crystal & symmetry & system & method & remark & result \\
\hline
A-type La$_2$O$_3$ & - & Au in an interstitial position, in the growth that favours it most, with chemical potentials relative to the elements of 0 eV for Au & r2SCAN with HSE06 band edges & a lower state may be missing; not checked against measurements & formation energy with Fermi level at valence band top (charge +3) -1.29 eV; formation energy with Fermi level at valence band top (charge +2) 0.37 eV; formation energy with Fermi level at valence band top (charge +1) 1.69 eV; formation energy with Fermi level at valence band top (charge 0) 5.08 eV; formation energy with Fermi level at valence band top (charge -1) 7.44 eV; formation energy with Fermi level in mid gap 4.33 eV \\
ferroelectric orthorhombic HfO$_2$ & - & As in an interstitial position, in the growth that favours it most, with chemical potentials relative to the elements of 0 eV for As & r2SCAN with HSE06 band edges & a lower state may be missing; the guest may have taken a host atom's site; not checked against measurements & formation energy with Fermi level at valence band top (charge -3) 19.38 eV \\
ordered Sc$_{0.125}$Al$_{0.875}$N & Cm, no. 8 & N-site As, an ordered alloy, on the 2a site with 4 Al neighbours at a mean 1.94 Å, with the pure elements as reservoirs & HSE & an unsure finite-size correction; not checked against measurements & formation energy with Fermi level at valence band top (charge +6) -0.54 eV \\
YAl$_3$N$_4$ & Cm, no. 8 & Y-site Cu, an ordered alloy, in the growth that favours it most, with chemical potentials relative to the elements of 0 eV for Cu and -2.89 eV for Y & r2SCAN with HSE06 band edges & the host itself is unstable; the chemical potentials are unsure; not checked against measurements & formation energy with Fermi level at valence band top (charge +3) -0.58 eV; formation energy with Fermi level at valence band top (charge +2) -0.24 eV; formation energy with Fermi level at valence band top (charge +1) 0.62 eV; formation energy with Fermi level at valence band top (charge 0) 1.47 eV; formation energy with Fermi level at valence band top (charge -1) 3.26 eV; formation energy with Fermi level at valence band top (charge -2) 6.22 eV \\
rutile SnO$_2$ & P4$_2$/mnm, no. 136 & Sn-site Ga, in the growth that favours it most, with chemical potentials relative to the elements of -3.57 eV for Ga and -3.41 eV for Sn & r2SCAN with HSE06 band edges & not checked against measurements & formation energy with Fermi level at valence band top (charge +1) 2.16 eV; formation energy with Fermi level at valence band top (charge -1) 3.13 eV; formation energy with Fermi level in mid gap 1.71 eV \\
alpha-Si3N4 & P31c & Mg on Si's site, on the 6c site with 4 N neighbours at a mean 1.73 Å, in the growth that favours it most, with chemical potentials relative to the elements of -1.8 eV for Mg and -1.6 eV for Si & r2SCAN with HSE06 band edges + a polaron self-interaction correction & not checked against measurements & formation energy with Fermi level at valence band top (charge -1) 6.21 eV \\
GaAs & - & Mg in an interstitial position, in the growth that favours it most, with chemical potentials relative to the elements of -0.72 eV for Mg & r2SCAN with HSE06 band edges + a hydrogenic model with r2SCAN's band mass & a lower state may be missing; not checked against measurements & formation energy with Fermi level at valence band top (charge +1) 1.96 eV; formation energy with Fermi level at valence band top (charge 0) 3.31 eV \\
ordered Hf$_{0.5}$Zr$_{0.5}$O$_2$ & P2$_1$, no. 4 & Hf-site Ge, an ordered alloy, in the growth that favours it most, with chemical potentials relative to the elements of -3.38 eV for Ge and -9.21 eV for Hf & r2SCAN with HSE06 band edges & not checked against measurements & formation energy with Fermi level at valence band top (charge +2) -0.33 eV; formation energy with Fermi level at valence band top (charge 0) 1.27 eV; formation energy with Fermi level at valence band top (charge -1) 5.30 eV; formation energy with Fermi level at valence band top (charge -2) 8.88 eV; formation energy with Fermi level in mid gap 1.27 eV \\